At the PW91 level, the beta-Zn2V2O7(110) surface (5.0 Å film) shows an electron affinity of 4.93 eV.

At the PBE+D3 level, the Pb3C2Ge(11-20) surface [P3m1] (6.0 Å film) shows an electron affinity of 3.37 eV.

According to PBE, the TlCl(001) surface [Fm-3m] (13.1 Å film) has an electron affinity of 2.51 eV.

According to PBE, the matlockite-type BaFI(100) surface [P4/nmm] (6.9 Å film) has an electron affinity of 0.94 eV.

According to LDA, Si on the B site (Si_B) in a sheet of BN (25% Si) (remark: doubtful) has an electron affinity of 3.79 eV.

According to PBEsol+D3(BJ), the NaBiF4(11-20) surface [R-3m] (8.2 Å film) has an electron affinity of 2.40 eV.

According to PBE, the B3 AlP(110) surface (7.8 Å film) has an electron affinity of 4.32 eV.

According to PBEsol, the (100) surface of TiGeO4 [Pmn21] (5.8 Å film) has an electron affinity of 5.04 eV.

At the PBE level, a two-dimensional (2D) nanosheet of PbZrS2F2 (remark: doubtful) shows an electron affinity of 4.71 eV.

According to r2SCAN, the K2TiF6(10-10) surface [P-3m1] (14.8 Å film) has an electron affinity of 2.41 eV.

According to PBE, the GeSe2(100) surface [Fdd2] (9.8 Å film) has an electron affinity of 4.28 eV.

According to PBEsol, the zincblende CuCl(110) surface (9.4 Å film) has an electron affinity of 4.19 eV.

According to PBE, the HgMg2SeTe2(100) surface [Imm2] (9.0 Å film) has an electron affinity of 3.90 eV.

At the PBEsol+D3 level, a two-dimensional (2D) nanosheet of Sb2Te3 [Pnma] (2 layers) shows an electron affinity of 3.94 eV.

At the PBE level, the (001) surface of ZnP2O6 [C2/c] (4.7 Å film) shows an electron affinity of 5.56 eV.

At the LDA level, the (001) surface of rutile SnO2 [P42/mnm] (4.9 Å film) shows an electron affinity of 6.11 eV. Experiment gives SnO2 (P42/mnm) an electron affinity of 4.8 eV.

At the PBE0@PBE level, a two-dimensional (2D) nanosheet of Si2AsP (remark: doubtful) shows an electron affinity of 3.24 eV.

According to HSE06, the Sc3C2F(11-20) surface [P-3m1] (8.3 Å film) has an electron affinity of 2.44 eV.

At the LDA level, the orthorhombic MgSiO3 perovskite(001) surface (7.1 Å film) shows an electron affinity of 3.51 eV.

According to LDA, the GeSi2(001) surface [C2/m] (13.5 Å film, hydrogen-capped) has an electron affinity of 3.55 eV.

According to PBE, the YInAl2N4(11-20) surface [R3m] (7.8 Å film) has an electron affinity of 2.94 eV.

At the AM05 level, the (001) facet of open-framework Si (Si24) (19.1 Å film, hydrogen-capped) shows an electron affinity of 3.78 eV.

According to HSE03, the (11-20) surface of Ga4AlP5 [R3m] (5.8 Å film) has an electron affinity of 4.97 eV.

At the PBEsol level, a slab cut parallel to the (0001) plane of In2O3 (about 10 Å thick, with Ga for the outermost In) shows an electron affinity of 5.38 eV.

According to HSE06@PBE, the CdZn2S3(100) surface [I-4m2] (5.9 Å film) has an electron affinity of 3.63 eV.

At the r2SCAN level, the Ga3Sb2P(010) surface [Imm2] (12.5 Å film) shows an electron affinity of 4.22 eV.

At the LDA level, a two-dimensional (2D) nanosheet of SnGeSb4Se8 (remark: doubtful) shows an electron affinity of 5.43 eV.

At the PBEsol+D3(BJ) level, the cubic GaP(110) surface (7.7 Å film) shows an electron affinity of 4.26 eV. In the lab, it shows an electron affinity of 3.45 eV (single crystal, (110) face, cleaved surface, approximate preliminary value, photoemission).

At the PBE+D3(BJ)+SOC level, a two-dimensional (2D) nanosheet of Cd2AsI [P3m1] (3 layers) (remark: doubtful) shows an electron affinity of 3.89 eV.

At the PBEsol level, the NaSnN(11-20) surface [P63mc] (8.3 Å film) shows an electron affinity of 2.85 eV.

According to r2SCAN, the (010) surface of BaSeS [Cc] (7.4 Å film) has an electron affinity of 2.58 eV.

At the PBE level, the tetragonal SiS2(110) surface [I-42d] (8.0 Å film) shows an electron affinity of 4.41 eV.